First-principles data

derived from diffusion Monte Carlo on cohesion (with LDA's fixed nodes, against r²SCAN+rVV10) predicts that SO2 (Aea2) has a decrease in E<sub>coh</sub> on going to DMC of 0.23 eV atom⁻¹.

r2SCAN predicts that Eu4Be3Si3F2 (R3m) (remark: the magnetic order is undecided) has a net magnetic moment μ of 2.3 μ_B/atom.

r2SCAN gives GaRuO<sub>4</sub> (#109) an E<sub>hull</sub> (compound itself excluded from the hull) of 4 meV/atom.

r²SCAN+U predicts that CsCoO(BO<sub>3</sub>) (#1) has a net magnetic moment μ of 0.0 μ_B/atom.

HSE06 predicts that La<sub>2</sub>ZrS<sub>5</sub> (#55) has a computed E<sub>gap</sub> of 0.9 eV.

r2SCAN gives Mn5P3N8 (P1) a computed E<sub>gap</sub> of 1.0 eV.

a learned potential, on a structure that the potential relaxed and DFT didn't gives Zr<sub>6</sub>Fe<sub>14</sub>Co<sub>8</sub>Be (#225) a mean atomic volume of the structure optimised with a machine-learned potential and not with DFT of 13.31 Å³/atom, a MLIP formation energy (MLIP-relaxed structure, no DFT relaxation) of -0.178 eV atom⁻¹ and a ML-potential decomposition energy (negative if stable, structure relaxed by the potential and not by DFT) of 34 meV/atom.

r²SCAN+rVV10 gives barium trisulfide (#18) a net magnetic moment μ of 0.0 μ_B/atom.

r²SCAN+rVV10 gives Tl2CdSnS4 (I-42m) a V/N of 25 Å³/atom.

HSE06 gives KCuS (P4/nmm) a computed smallest valence-to-conduction band separation at the same k-point of 1.71 eV.

PBE gives V3Mn (Pm-3n) a net magnetic moment μ of 0.0 μ_B/atom.

PBE gives LiPdRhF<sub>6</sub> (#146) a computed smallest valence-to-conduction band separation at the same k-point of 0.78 eV.

r²SCAN+D4 gives antimony trifluoride (#40) a computed smallest valence-to-conduction band separation at the same k-point of 5.55 eV.

HSEsol predicts that MgAl2S4 (I-4) has a heat of formation of -1.3 eV atom⁻¹.

PBE gives gallium phosphate (#141) a mass density of 4.66 g/cm3, an E<sub>hull</sub> (compound itself excluded from the hull) of 259 meV/atom and an atomization energy per atom of 4.95 eV atom⁻¹. In experiments on GaPO4 (trigonal, P3121), the density is 3.567 g/cm³.

r²SCAN+U predicts that Nd2CoMnO6 (P21/c) (remark: 4f moments left out) has a largest site-resolved magnetic moment of 2.76 μB, a saturation magnetization of 0.60 T and a ferromagnetic stabilization energy relative to the lowest competing magnetic order of 22 meV per magnetic atom.

r2SCAN predicts that Ta<sub>8</sub>C<sub>7</sub> (#225) (spin polarization neglected) has a heat of formation of -0.7 eV atom⁻¹.

r²SCAN+rVV10 gives fct CoPt a mass density of 15.98 g/cm3, an atomization energy per atom of 5.69 eV atom⁻¹ and a density of states at the Fermi level of 0.693 per eV per atom. Measurements on CoPt (phase not stated) find a density of 15.7 g/cm³ (X-ray density).

r²SCAN+rVV10 gives Mn2Fe6O11 (P1) a computed E<sub>gap</sub> of 0.2 eV.

r2SCAN predicts that YMgB<sub>4</sub> (#65) has a net magnetic moment μ of 0.0 μ_B/atom.

r2SCAN gives Rb2LiIrF6 (Fm-3m) a net magnetic moment μ of 0.0 μ_B/atom.

r2SCAN gives YAu<sub>2</sub> (#191) a shear modulus of 14 GPa and a tensile modulus of 41 GPa.

r2SCAN gives TaMoB2 (Amm2) a V/N of 11 Å³/atom.

PBEsol gives Co3ZnH (Pm-3m) a heat of formation of 0.0 eV atom⁻¹.